Computed values

Task: estimate the GGA-PBEsol result for the (107) surface of NbAs in I41md.
Answer: surface energy σ 2.24 J/m^2

Q: What does r2SCAN meta-GGA give for monoclinic Ag2In2TeSe3 (1 0 1) in C2?
A: The surface energy σ is 0.35 J/m^2.

Task: estimate the r2SCAN meta-GGA result for kesterite-type Cu2ZnSnSe4 (2 1 3).
Answer: surface energy σ 0.47 J/m^2

Q: What does r2SCAN meta-GGA give for α-PbO2-type MgF2 (0 1 0)?
A: The surface energy σ is 0.89 J/m^2.